DFT results

| formula | system | method | remark | result |
|---|---|---|---|---|
| bare Ta(110) surface | ordered monolayer of the amine C10H6F17N (R-NH2 → RNH2*, R = 1H,1H,2H,2H-perfluorodecyl) | rev-vdW-DF2 | this kind of calculation missed its lab check | coverage Γ of lowest E per molecule (tested at 2.61, 3.26 and 3.72) 2.61 molecules/nm² |
| bare AlN(10-10) | ordered monolayer of the alcohol C8H18O (R-OH → RO* + H*, R = octyl, H* on a surface anion) | r2SCAN+rVV10 on rev-vdW-DF2 geometries | this kind of calculation missed its lab check | coverage Γ of lowest E per molecule (tested at 2.59, 3.24 and 4.32) 2.59 molecules/nm² |
| bare Pt(111) | ordered monolayer of the phosphonic acid C12H27O3P (R-PO(OH)2 → RPO3* + H2, R = dodecyl) | rev-vdW-DF2 | this kind of calculation missed its lab check | coverage Γ of lowest E per molecule (tested at 3.75, 4.28 and 5) 4.28 molecules/nm² |
| uncoated wurtzite-phase ZnO (10-10) | ordered monolayer of the sulfonic acid C18H38O3S (R-SO3H → RSO3* + H*, R = octadecyl, H* on a surface anion) | rev-vdW-DF2 | this kind of calculation missed its lab check | coverage Γ of lowest E per molecule (tested at 2.39, 2.98 and 3.98) 2.98 molecules/nm² |
| 4H-SiC (0001) bearing a single OH on each uppermost Si atom | ordered monolayer of the silanetriol C11H27NO3Si (O-H* + R-Si(OH)3 → O-Si(OH)2R* + H2O, R = 11-aminoundecyl) | optB88-vdW on rev-vdW-DF2 geometries | this kind of calculation missed its lab check; on the hexagonally stacked one of this polytype's two terraces; the silanes aren't cross-linked | coverage Γ of lowest E per molecule (tested at 3.49, 4.07 and 4.88) 4.07 molecules/nm² |
| bare anatase TiO2(101) | ordered monolayer of the alcohol C10H5F17O (R-OH → RO* + H*, R = 1H,1H,2H,2H-perfluorodecyl, H* on a surface anion) | BEEF-vdW on rev-vdW-DF2 geometries | this kind of calculation missed its lab check; at one density or more, protons moved, so the layer isn't quite the equation's product | coverage Γ of lowest E per molecule (tested at 2.07, 2.58 and 3.45) 3.45 molecules/nm² |
| pristine RuAl(110) | ordered monolayer of the phosphonic acid C4H11O3P (R-PO(OH)2 → RPO3* + H2, R = butyl) | optB88-vdW on rev-vdW-DF2 geometries | this kind of calculation missed its lab check; r2SCAN+rVV10's magnetism here may be an artefact; at one density or more, the molecules pull a cation off the surface, and may etch it | packing density with the lower energy per molecule (3.19 vs. 3.99) 3.19 molecules/nm² |
| bare Rh(111) | ordered monolayer of the carboxylic acid C7H6O2 (R-COOH → RCOO* + ½ H2, R = phenyl) | r2SCAN+rVV10 on rev-vdW-DF2 geometries | this kind of calculation missed its lab check | coverage Γ of lowest E per molecule (tested at 3.22, 4.02 and 4.6) 4.02 molecules/nm² |
| pristine MgO(100) | ordered monolayer of the thiol C10H5F17S (R-SH → RS* + H*, R = 1H,1H,2H,2H-perfluorodecyl, H* on a surface anion) | BEEF-vdW on rev-vdW-DF2 geometries | this kind of calculation missed its lab check; at one density or more, protons moved, so the layer isn't quite the equation's product | coverage Γ of lowest E per molecule (tested at 2.84, 3.25 and 3.79) 3.79 molecules/nm² |
| bare CoSi2(111), ending in a Si-Co-Si trilayer | ordered monolayer of the phosphonic acid C12H27O3P (R-PO(OH)2 → RPO3H* + ½ H2, R = dodecyl) | r2SCAN+rVV10 on rev-vdW-DF2 geometries | this kind of calculation missed its lab check; at one density or more, a proton has passed between the heads, so the equation gives their average form; at one density or more, includes a rearrangement of the surface | packing density with the lower energy per molecule (3.28 vs. 4.1) 4.10 molecules/nm² |
| uncoated rutile-phase SnO2(110) | ordered monolayer of the sulfonic acid C10H5F17O3S (R-SO3H → RSO3* + H*, R = 1H,1H,2H,2H-perfluorodecyl, H* on a surface anion) | BEEF-vdW on rev-vdW-DF2 geometries | this kind of calculation missed its lab check; sensitive to the slab's thickness | coverage Γ of lowest E per molecule (tested at 1.86, 2.33 and 3.11) 2.33 molecules/nm² |
| clean β-Ga2O3 (010) surface | ordered monolayer of the amine C18H39N (R-NH2 → RNH2*, R = octadecyl) | optB88-vdW on rev-vdW-DF2 geometries | this kind of calculation missed its lab check; at one density or more, includes a rearrangement of the surface | coverage Γ of lowest E per molecule (tested at 1.46, 2.91 and 4.37) 1.46 molecules/nm² |
| bare tetragonal SrTiO3(001), TiO2-ended | ordered monolayer of the phosphonic acid C18H39O3P (R-PO(OH)2 → RPO3H* + H*, R = octadecyl, H* on a surface anion) | BEEF-vdW on rev-vdW-DF2 geometries | this kind of calculation missed its lab check | coverage Γ of lowest E per molecule (tested at 2.2, 3.3 and 4.95) 3.30 molecules/nm² |
| bare Ag(111) surface | ordered monolayer of the carboxylic acid C7H6O2 (R-COOH → RCOO* + ½ H2, R = phenyl) | rev-vdW-DF2 | this kind of calculation missed its lab check | coverage Γ of lowest E per molecule (tested at 3.47, 3.97 and 4.63) 4.63 molecules/nm² |
| bare Co(0001) surface | ordered monolayer of the phosphonic acid C10H6F17O3P (R-PO(OH)2 → RPO3* + H2, R = 1H,1H,2H,2H-perfluorodecyl) | rev-vdW-DF2 | this kind of calculation missed its lab check | coverage Γ of lowest E per molecule (tested at 2.72, 3.17 and 3.81) 3.81 molecules/nm² |
| bare Ru(0001) surface | ordered monolayer of the carboxylic acid C12H22O2 (R-COOH → RCOO* + ½ H2, R = undec-10-enyl) | BEEF-vdW on rev-vdW-DF2 geometries | this kind of calculation missed its lab check | coverage Γ of lowest E per molecule (tested at 3.97, 4.54 and 5.29) 3.97 molecules/nm² |